DFT results

When the (0001) facet of hexagonal WPb2 in P6222, no. 180 (5.1 Å thick layer) is calculated with optB86b-vdW, the D(E) averaged from about 0.2 eV below to about 0.2 eV above EF is 1.063 states/eV per atom.